Calculations on SrY2CrN4 [Cmcm] with r²SCAN yield a DOS at EF of 0.19 per eV per atom. With r²SCAN, we obtain for TiTa3C2As2 [P3m1] a DOS at EF of 0.25 per eV per atom. Calculations on YBiOS2 [P4/nmm] with r2SCAN+rVV10 yield a mean Y Bader volume of 13.8 Å^3, a mean Bi Bader volume of 22.1 Å^3, a mean O Bader volume of 12.5 Å^3 and a mean S Bader volume of 28.9 Å^3. Calculations on Fr3Ce(PO4)2 [P-3m1] with r2SCAN+U yield an energy offset ΔE to the next same-spin valence band of 2.26 eV and an absolute energy difference between the majority- and minority-spin VBMs of 2.27 eV. Calculations on C18H11F [P21] with r2SCAN+rVV10 yield an electron effective mass m* of 5.00 mₑ. Calculations on V9Se8 [P1] with HSE yield a computed lowest direct bandgap of 0.93 eV. With r2SCAN+rVV10, we obtain for MgGeF6·6H2O [P21/c] a formation energy per atom of -1.73 eV per atom. Calculations on TiZn4 [Imma] with r²SCAN yield a bandwidth of hyperbolic dispersion of 0.00 eV and an avg. Im ε_inter for λ from 800 to 2500 nm of 33. With r2SCAN+rVV10, we obtain for GaSn2Sb [I-42d] a compression modulus of 47 GPa. Calculations on PbP2O7 [P21] with HSE yield a computed VBM–CBM gap of 3.65 eV. Calculations on Rb4SrBr6 [R-3c] with HSE yield a computed lowest direct bandgap of 5.50 eV, a computed band gap in the presence of spin-orbit coupling of 5.33 eV and a computed smallest direct gap including spin–orbit coupling (SOC) of 5.33 eV. With HSE, we obtain for TlTi2F7 [Cmmm] a computed lowest direct bandgap of 3.16 eV and a computed band gap in the presence of spin-orbit coupling of 3.16 eV.